With ωB97M-V//ωB97X-D3(BJ), we obtain for the gas-phase dissociative ionization e⁻ + SeS → Se + S⁺ + 2 e⁻ (remark: not checked against measurements) a 0 K thermochemical threshold energy of 14.14 eV.
With ωB97M-V//ωB97X-D3(BJ), we obtain for the gas-phase dissociative electron attachment e⁻ + SbCl2(NHMe) → SbCl(NHMe)⁻ + Cl (remark: not checked against measurements) a 0 K thermochemical threshold energy of 1.96 eV.
Calculations on the gas-phase dissociative electron attachment e⁻ + SiEt → Si + C2H5⁻ with CCSD(T)//ωB97X-D3(BJ) (remark: not checked against measurements) yield a 0 K thermochemical threshold energy of 3.00 eV.
Calculations on the gas-phase dissociative ionization e⁻ + CH2ClI → CH2Cl + I⁺ + 2 e⁻ with B2GP-PLYP-D3(BJ)//ωB97X-D3(BJ) (remark: this method's mean absolute error is over its lab check's limit) yield a 0 K thermochemical threshold energy of 12.30 eV.
With ωB97M-V//ωB97X-D3(BJ), we obtain for the gas-phase ion-pair formation e⁻ + InMe2(NH3) → InMe(NH3)⁺ + CH3⁻ + e⁻ (remark: not checked against measurements) a 0 K thermochemical threshold energy of 7.83 eV.
With PBE0-D3(BJ)//ωB97X-D3(BJ), we obtain for FeO(g) + e⁻ → Fe⁻(g) + O(g) (remark: not checked against measurements) a 0 K thermochemical threshold energy of 3.90 eV.
Calculations on the gas-phase ion-pair formation e⁻ + Rh(NH2)(chd) → Rh(chd)⁺ + NH2⁻ + e⁻ (chd: 1,3-cyclohexadiene) with ωB97M-V//ωB97X-D3(BJ) (remark: not checked against measurements) yield a 0 K thermochemical threshold energy of 8.55 eV.
With PBE0-D3(BJ)//ωB97X-D3(BJ), we obtain for the gas-phase dissociative electron attachment e⁻ + HfF2(NH3) → HfF(NH3)⁻ + F (remark: not checked against measurements; the spin-orbit correction may lower a closed shell slightly too much; a ground state's spin is unsure) a 0 K thermochemical threshold energy of 6.36 eV.
With PBE0-D3(BJ)//ωB97X-D3(BJ), we obtain for the gas-phase dissociative electron attachment e⁻ + AsH2(NCO) → AsH(NCO)⁻ + H (remark: not checked against measurements) a 0 K thermochemical threshold energy of 1.24 eV.
Calculations on the gas-phase ion-pair formation e⁻ + IO → O⁻ + I⁺ + e⁻ with PBE0-D3(BJ)//ωB97X-D3(BJ) (remark: not checked against measurements) yield a 0 K thermochemical threshold energy of 11.29 eV.
With CCSD(T)//ωB97X-D3(BJ), we obtain for the gas-phase ion-pair formation e⁻ + W(O)H → WO⁺ + H⁻ + e⁻ (remark: not checked against measurements; some of this molecule's thresholds have a large triples correction) a 0 K thermochemical threshold energy of 9.82 eV.
With B2GP-PLYP-D3(BJ)//ωB97X-D3(BJ), we obtain for the gas-phase ion-pair formation e⁻ + IrMeCl2 → IrMeCl⁺ + Cl⁻ + e⁻ (remark: not checked against measurements) a 0 K thermochemical threshold energy of 8.73 eV.
Calculations on the gas-phase dissociative electron attachment e⁻ + Ir(acac)(cod) → Ir(cod)⁻ + acac (acac: acetylacetonato, cod: 1,5-cyclooctadiene) with ωB97M-V//ωB97X-D3(BJ) (remark: not checked against measurements) yield a 0 K thermochemical threshold energy of 4.76 eV.
With r2SCAN-D4//ωB97X-D3(BJ), we obtain for the gas-phase dissociative ionization e⁻ + Ni(CO)3(py) → Ni(CO)3⁺ + pyridine + 2 e⁻ (py: pyridine) (remark: not checked against measurements; the double hybrid and the other functionals disagree) a 0 K thermochemical threshold energy of 9.61 eV.
With B2GP-PLYP-D3(BJ)//ωB97X-D3(BJ), we obtain for the Cl⁻ + SiBr₂⁺ ion-pair channel of gas-phase SiClBr₂ under electron impact (remark: not checked against measurements) a 0 K thermochemical threshold energy of 8.50 eV.
With r2SCAN-D4//ωB97X-D3(BJ), we obtain for the gas-phase ion-pair formation e⁻ + MoMeCl → MoCl⁺ + CH3⁻ + e⁻ (remark: not checked against measurements) a 0 K thermochemical threshold energy of 10.66 eV.